pristine (100) surface of TiN, reaction [C2H5S]* + Ru(EtCp)2 → EtCp* + [C2H5S]Ru(EtCp) (Ru(EtCp)2 = bis(ethylcyclopentadienyl)ruthenium) at a full inhibitor layer of diethyl sulfide (bound by Et2S → C2H5S* + C2H5*; 2.2 per nm²), 1.78 nm² periodic slab model by r2SCAN+rVV10 (remark: an unconfirmed saddle) → reacting Ru–S bond distance at the saddle point 2.74 Å, reacting C–Ti bond distance at the saddle point 2.32 Å, transition-state Ru···C separation, minimum of 5 reacting pairs 2.15 Å, largest of 5 reacting Ru–C interatomic distances at the saddle point 2.83 Å
amorphous Si$_{3}$N$_{4}$, surface groups: 4.3 NH$_{2}$/nm² + 4.3 NH/nm², reaction [C2H5S2]* + Ru(tmm)(CO)3 → [C2H5S2]Ru(tmm)(CO)2* + CO (Ru(tmm)(CO)3 = tricarbonyl(trimethylenemethane)ruthenium) at a full inhibitor layer of 1,2-ethanedithiol (bound by ethanedithiol + NH2* → C2H5S2* + NH3; 3.4 per nm²), less one molecule per cell,, 1.16 nm² periodic slab model by r2SCAN+rVV10 (remark: not checked against measurements; an unconfirmed saddle; its edge-sharing tetrahedra may be unusually reactive; one patch of a glass that a learned potential made; the reference layer relaxed to a lower form; the slab has a lower form) → TS energy relative to separated reactants 1.16 eV
bare Ru(0001) surface, TiBr4 adsorbed on a full inhibitor layer of aniline (bound by aniline → C6H6N* + ½ H2; 1.9 per nm²), 1.57 nm² periodic slab model by transition-state theory on rev-vdW-DF2//r2SCAN+rVV10 (remark: not checked against measurements; with estimated vibrations) → Arrhenius desorption activation energy of the intact molecule at 400 °C 1.20 eV, log10(k$_{des}$/s⁻¹) for molecular desorption at 250 °C 5.9, log10(k$_{des}$/s⁻¹) for molecular desorption at 400 °C 8.5, log10(k$_{des}$/s⁻¹) for molecular desorption at 550 °C 10.1
amorphous HfO2 with 6.7 OH per nm², reaction O-H* + HfCl4 → O-HfCl3* + HCl at a full inhibitor layer of phenylphosphonic acid (bound by PhPO3H2 + OH* → PC6H5O3* + H* + H2O; 3.3 per nm²), less one molecule per cell,, 1.19 nm² cell, gas at 10 Pa by transition-state theory on HSE06-D3(BJ)//r2SCAN+rVV10 (remark: not checked against measurements; from a constrained structure, not a true saddle; one patch of a glass that a learned potential made; the true top may be higher; with estimated vibrations) → lg(k/s⁻¹) for the reaction starting from the adsorbed state, 250 °C 0.9
(2×1)-reconstructed Si(100) with each dimer capped by one OH and one H (OH groups all on the same side of the row), reaction O-H* + Ru(dmbd)(CO)3 → O-Ru(CO)3(dmbd·H)* (Ru(dmbd)(CO)3 = tricarbonyl(2,3-dimethylbutadiene)ruthenium), 1.18 nm² periodic slab model by r2SCAN+rVV10 (remark: this method missed its lab check on barriers; the saddle may be that of another motion) → surface reaction barrier starting from the adsorbed state 1.38 eV, TS energy relative to separated reactants 0.67 eV
amorphous WO3 with 4.1 OH per nm² (a model of tungsten's native oxide), reaction C6H11O* + H2O → C6H12O + OH* at a full inhibitor layer of 3-hexyne (bound by hexyne + H* → C6H11*; 2.7 per nm²), 1.46 nm² cell, gas at 10 Pa by transition-state theory on optB88-vdW//r2SCAN+rVV10 (remark: r2SCAN+rVV10 missed its lab check on layers' densities and losses; one patch of a glass that a learned potential made; the loss may only thin the layer) → log₁₀ of the net reaction rate per surface site (s⁻¹) at 150 °C, side reactions ignored -12.9, log₁₀ of the net reaction rate per surface site (s⁻¹) at 250 °C, side reactions ignored -10.4, log₁₀ of the net reaction rate per surface site (s⁻¹) at 350 °C, side reactions ignored -8.7, log₁₀ of the net reaction rate per surface site (s⁻¹) at 450 °C, side reactions ignored -7.5
bare Cu(111) surface, reaction [C2H3O2]* + Ru(chd)(CO)3 → [C2H3O2]Ru(chd)(CO)2* + CO (Ru(chd)(CO)3 = tricarbonyl(1,3-cyclohexadiene)ruthenium) at a full inhibitor layer of acetic acid (bound by AcOH → C2H3O2* + ½ H2; 6.7 per nm²), 1.48 nm² periodic slab model by optB88-vdW//r2SCAN+rVV10 (remark: not checked against measurements; an unconfirmed saddle) → TS energy relative to separated reactants 1.51 eV, surface reaction barrier starting from the adsorbed state 2.02 eV
bare Mo(110) surface, reaction MoF6 → MoF4* + F* + F* at a full inhibitor layer of aniline (bound by aniline → C6H6N* + ½ H2; 2.6 per nm²), less one molecule per cell,, 1.54 nm² periodic slab model by optB88-vdW//r2SCAN+rVV10 (remark: not checked against measurements; from a constrained structure, not a true saddle) → TS energy relative to separated reactants -3.92 eV